compound	theory	minimum bond length from adsorbed-species carbon to surface iridium [Å]	d<sub>max</sub>(C-C) within the adsorbate [Å]
CpH on Ir(100)	rev-vdW-DF2	2.14	1.53